Calculated properties

## AlW₃Te₆ in No. 44
r2SCAN+rVV10 results
volume: 25.3 Å³/atom